Calculated properties

SrV2O4 (Pmmn, #59) was studied in hybrid DFT (HSE06), where its calculated band-gap energy equals 2.59 eV.

Within DFT (r2SCAN), InAl2N3 (Cc, #9) is found to have an electron effective mass at 12° from the normal to the bc plane of 0.25 mₑ, a m_e*[010] of 0.26 mₑ and an electron effective mass at 12° from the c axis of 0.27 mₑ.